AgIn(100) surface in C2/m, 12.0 Å thin film / DFT (PBE) / average nearest-neighbor distance ⟨dNN⟩: 2.966 Å / separation of the film's two opposite outermost atomic planes: 10.49 Å / shortest interatomic distance: 2.889 Å
Fe (elemental iron) in Fm-3m / DFT (PBEsol) (remark: doubtful) / mean density of states in a window of roughly ±0.4 eV centred on EF: 1.620 states/eV per atom / modulus of rigidity (Hill average): 196.3 GPa / VRH-averaged elastic modulus E: 488.8 GPa / C11: 478.6 GPa / C12: 239.1 GPa / C44: 273.5 GPa; vs observed: Fe (Im-3m): Young's modulus 210 GPa (welded); Fe (α, Im-3m): shear modulus 82 GPa (293 K)
RuIr(11-20) surface in P-6m2, 8.1 Å thin film / DFT (PBEsol) / mean density of states in a window of roughly ±0.2 eV centred on EF: 1.529 states/eV per atom
ThHf₂O₆ in P-31m, neutral Li interstitial, 27-atom cell, μi = μi(pure element) / DFT (PBEsol) / formation energy: 0.61 eV
Na2CoRuO4 in C2/m, (010) surface, 7.6 Å film / DFT (PBE) / surface energy γ: 0.97 J m⁻²
MnFeAl₂(110) surface in P4/mmm, 6.1 Å thin film / DFT (PBEsol) / surface energy γ: 2.27 J m⁻²
BePbAs₂ in R3m / DFT (PBEsol) / lattice parameter a: 4.000 Å / unit-cell edge length c: 20.02 Å / density: 6.570 g/cc / average nearest-neighbor distance ⟨dNN⟩: 2.395 Å / avg. NN distance (As): 2.306 Å
CdMgS2 in P3m1, (11-20) surface, 4.1 Å film / DFT (PBEsol) / surface energy γ: 0.44 J m⁻²